Within MACE-MPA-0 (machine-learned potential), rhombohedral CrTa<sub>2</sub>ZrC<sub>4</sub> (space group #160) is found to have a bulk modulus of 304 GPa.
Within TASK, orthorhombic C<sub>6</sub>H<sub>13</sub>ClN<sub>2</sub> (space group #36) is found to have an electron effective mass of 1.61 electron masses.
monoclinic Si<sub>3</sub>Se<sub>4</sub> (space group #12) (fixed Ge<sub>3</sub>Se<sub>4</sub> cell) was studied in LDA, where its calculated band gap equals 0.00 eV.
orthorhombic Mo<sub>14</sub>NbTi (space group #65) was studied in MACE-MPA-0 (machine-learned potential), where its formation energy equals -0.06 eV per atom.
tetragonal AlMn (space group #123) (uniaxial [001] strain of -2.25%, laterally clamped) was studied in MACE-MPA-0 (machine-learned potential), where its energy relative to the unstrained cell equals 4.159 meV/atom and its uniaxial stress, positive in tension equals -4.336 GPa.
Ta2MoRe (space group Fm-3m) was studied in MACE-MPA-0 (machine-learned potential), where its longitudinal speed of sound in a polycrystal equals 5.589 km/s, its transverse speed of sound in a polycrystal equals 2.875 km/s and its elastic Debye temperature equals 375.3 K.
Within r2SCAN, monoclinic NiPd<sub>3</sub>Mn<sub>2</sub> (space group #12) (uniaxial [010] strain of -2.4%, laterally clamped) is found to have a magnetic moment of 1.62 μB per atom.
monoclinic NiCo<sub>5</sub>Ge<sub>4</sub> (space group #6) was studied in PBEsol, where its magnetic moment equals 0.21 μB per atom.
Within PET-OMAD-S+D3(BJ) (machine-learned potential), monoclinic TiS<sub>2</sub>Br<sub>2</sub> (space group #12) is found to have a volume of 21.5 Å³ per atom.
Within PBEsol, orthorhombic In (space group #71) is found to have a reflectance at 589 nm of 88.61 %, a refractive index at 589 nm of 1.170, an extinction coefficient at 589 nm of 6.032, a refractive index at 193 nm of 0.117 and an extinction coefficient at 193 nm of 1.812. Experimentally, In (I4/mmm) has a refractive index of 0.65 (at 420 nm, 298 K).
monoclinic GaNCl (space group #12) was studied in rVV10, where its calculated smallest direct gap equals 2.904 eV.
monoclinic Ca<sub>2</sub>N<sub>2</sub>Br (space group #15) was studied in PET-MAD-S 1.6 (machine-learned potential), where its formation energy equals -1.31 eV per atom.
Ti2Ru3Ni2Al3 (space group P4mm) was studied in MN15-L, where its density of states within about 0.2 eV of the Fermi level equals 0.322 states/eV per atom.
Within PBEsol, orthorhombic Ga<sub>2</sub>CuBa (space group #63) is found to have a lowest optical phonon at the zone centre (negative if imaginary) of 55.15 cm⁻¹.
monoclinic ordered AgAsSe<sub>0.5</sub>S<sub>0.5</sub> (space group #7) was studied in r²SCAN+D3(BJ), where its formation energy equals -0.02 eV per atom.
monoclinic WVGe<sub>4</sub> (space group #12) (-1.6% biaxial strain parallel to (100)) was studied in r2SCAN, where its lattice constant a equals 8.856 Å, its lattice constant b equals 3.242 Å, its lattice constant c equals 6.469 Å, its density equals 10.09 g/cm³, its mean distance to the nearest neighbour equals 2.632 Å and its shortest distance from V to its first shell of neighbours equals 2.623 Å.